crystal & system & theory & remark & result \\
\hline
vanadium on W's site in free-standing monolayer WSSe (Janus 2H) & - & r2SCAN+rVV10 + spin-orbit coupling & depends on the cell's size; a carrier spreads over the cell; such values missed their lab check & transition level above valence band (+1/0) -0.32 eV; transition level below conduction band (+1/0) 1.90 eV; transition level relative to the vacuum level (+1/0) -5.74 eV \\
Ni on N's site in free-standing monolayer h-BN & - & dielectric-dependent range-separated hybrid r2SCAN & such values missed their lab check & transition level above valence band (+1/0) 3.36 eV; transition level relative to the vacuum level (+1/0) -4.48 eV; transition level above valence band (0/-1) 6.30 eV; transition level relative to the vacuum level (0/-1) -1.54 eV \\
AlN & H interstitial, total magnetic moment 0 μB for q = +1 and 1 μB for q = 0, metastable configuration at q = 0 & DD-r2SCAN & one charge is never the lowest (negative U) & transition level above valence band (+1/0) 5.53 eV; transition level below conduction band (+1/0) 1.11 eV \\
substitutional N on the O site in amorphous In-Zn-O (In:Zn = 1:1) & O site, original bond lengths 1.96 Å (Zn), 2.02 Å (In), 2.14 Å (In) & r2SCAN meta-GGA & a learned potential made the glass; not checked against measurements, and a related check on crystals missed; one site in one model & transition level above valence band (+1/-1) 0.83 eV \\